PBE0-D3(BJ) gives the gas-phase reaction SiMe3(NEtMe) → SiMe3(NHMe) + C2H4 (remark: not checked against measurements) a ΔrH(298 K) of 89.0 kJ/mol and an entropy of reaction, ΔS_rxn (T = 298 K, P = 1 bar) of 172 J/(mol K).
PW6B95-D3(BJ)//ωB97X-D3(BJ) gives the gas-phase silylation WH2Cp2 + SiH4 → WH(SiH3)Cp2 + H2 (remark: not checked against measurements) a reaction enthalpy ΔHr (298 K) of -26.9 kJ/mol.
optB88-vdW//PBE0-D3(BJ) predicts that the gas-phase reaction CHICO → CHI + CO (remark: not checked against measurements; a ground state's spin is unsure) has a heat of reaction, ΔH, at 298 K of 292.5 kJ/mol.
PBE0-D3(BJ)//ωB97X-D3(BJ) gives the protonolysis reaction WOCl₄(g) + N₂H₄(g) → WO(NH₂NH)Cl₃(g) + HCl(g) (remark: the same calculation in ωB97M-V missed its lab check on transition metals' reaction enthalpies) a reaction enthalpy ΔHr (298 K) of -29.8 kJ/mol.
PW6B95-D3(BJ)//ωB97X-D3(BJ) predicts that gas-phase ligand exchange between Ta(CH₃)₃Cl₂ and Si₂H₆ to form TaH(CH₃)₂Cl₂ and CH₃SiH₂SiH₃ (remark: not checked against measurements) has a reaction enthalpy ΔHr (298 K) of -1.7 kJ/mol.
r²SCAN-D4//ωB97X-D3(BJ) gives gas-phase ligand exchange between SiHCl₃ and BCl₃ to form SiCl₄ and BHCl₂ (remark: not checked against measurements) a reaction enthalpy ΔHr (298 K) of -11.8 kJ/mol.
CCSD(T)//ωB97X-D3(BJ) predicts that the protonolysis reaction Al(CH₃)₂Cl(g) + CH₃OH(g) → Al(CH₃O)(CH₃)₂(g) + HCl(g) has a reaction enthalpy ΔHr (298 K) of 26.6 kJ/mol.
r²SCAN-D4//ωB97X-D3(BJ) predicts that the gas-phase oxidative addition Co(CO)2(NO) + CH3OH → CoH(CH3O)(CO)2(NO) (remark: the same calculation in ωB97M-V missed its lab check on transition metals' reaction enthalpies; spin-contaminated; a species has a lower, rearranged form; the path may end in a higher isomer of the product) has a reaction enthalpy ΔHr (298 K) of 71.7 kJ/mol.
PBE0-D3(BJ)//ωB97X-D3(BJ) predicts that gas-phase ligand exchange between AlF₃ and Al(CH₃)₃ to form Al(CH₃)F₂ and Al(CH₃)₂F (remark: not checked against measurements) has a reaction enthalpy ΔHr (298 K) of -39.4 kJ/mol.
ωB97M-V//PBE0-D3(BJ) predicts that the gas-phase reaction BH2(CF3) → BH + CHF3 (remark: not checked against measurements) has a ΔrH(298 K) of 335.7 kJ/mol, a reaction free energy at 298 K and 1 bar of 298 kJ/mol, a reaction free energy at 500 K and 1 bar of 272 kJ/mol and a reaction free energy at 700 K and 1 bar of 248 kJ/mol.
r²SCAN-D4//PBE0-D3(BJ) gives the gas-phase reaction AsH2(tBu) + NH3 → AsH(tBu)(NH2) + H2 (remark: not checked against measurements) a ΔrH(298 K) of 36.6 kJ/mol.
ωB97M-V//PBE0-D3(BJ) gives the gas-phase reaction WCl4 + NH3 → WCl3(NH2) + HCl (remark: not checked against measurements) a ΔrH(298 K) of 38.6 kJ/mol, a reaction free energy at 298 K and 1 bar of 34 kJ/mol, a reaction free energy at 500 K and 1 bar of 29 kJ/mol and a reaction free energy at 700 K and 1 bar of 24 kJ/mol.